- Pd4ZrSi (#174): DFT-PBE formation enthalpy -0.62 eV per atom
- Sn4S5Se2Te (Cm): DFT (LDA) (remark: doubtful: it includes the strain energy of another functional's geometry) formation enthalpy -0.38 eV per atom
- ordered W0.5Mo0.5Si2 (#12): DFT-PBEsol formation enthalpy -0.52 eV per atom
- B20 cobalt monosilicide (#198): DFT (LDA) (remark: doubtful: it includes the strain energy of another functional's geometry) formation enthalpy -0.62 eV per atom; vs lab value: formation enthalpy = -100 kJ/mol (298 K)
- Ni2GaSb (#31): PET-OMat-S (machine-learned potential) formation enthalpy -0.24 eV per atom
- SnGeC2 (Cm): DFT-PBEsol formation enthalpy 0.58 eV per atom
- NiAl2 (#71): DFT (LDA) (remark: doubtful: it includes the strain energy of another functional's geometry) formation enthalpy -0.39 eV per atom
- ordered NaMgSb0.5As0.5 (#51): PET-MAD-S 1.6 (machine-learned potential) formation enthalpy -0.72 eV per atom
- TaWMo (#42): PET-MAD-S 1.6 (machine-learned potential) formation enthalpy -0.06 eV per atom
- NiGe (Pmmn): DFT-r2SCAN (remark: doubtful: it includes the strain energy of another functional's geometry) formation enthalpy -0.15 eV per atom
- Pb2Si2GeC3 (#42): DFT-PBEsol formation enthalpy 0.75 eV per atom
- ordered Mg0.5Zn0.5O (#160): SevenNet-0 (machine-learned potential) formation enthalpy -2.06 eV per atom
- Ga3Sb2P (Imm2): r2SCAN+D3(BJ) formation enthalpy -0.28 eV per atom
- FeNiB2 (Pmc21): MACE-MPA-0 (machine-learned potential) formation enthalpy -0.27 eV per atom
- La12AlGaAs2 (I4/mmm): PET-OMat-S (machine-learned potential) formation enthalpy -0.38 eV per atom
- Sc2Ge4InGaTe10 (P3m1): DFT (LDA) (remark: doubtful: it includes the strain energy of another functional's geometry) formation enthalpy -0.36 eV per atom
- PrTiO3 (#167): MACE-MPA-0 (machine-learned potential) formation enthalpy -3.29 eV per atom
- RuPdGeSi (#4): DFT-PBEsol formation enthalpy -0.50 eV per atom
- ordered Pt2Ge0.25Si0.75 (#6): PET-OMat-S (machine-learned potential) formation enthalpy -0.56 eV per atom
- CdZrS3 (#167): DFT-PBE formation enthalpy -1.07 eV per atom
- B2NP (#160): DFT-r2SCAN (remark: doubtful: it includes the strain energy of another functional's geometry) formation enthalpy -0.30 eV per atom
- ScAl3O6 (P-3m1): optB88-vdW (remark: doubtful: it includes the strain energy of another functional's geometry) formation enthalpy -3.44 eV per atom
- VWGe2Si2 (#123): DFT-r2SCAN formation enthalpy -0.13 eV per atom
- PtAgCu3 (#160): SevenNet-0 (machine-learned potential) formation enthalpy 0.03 eV per atom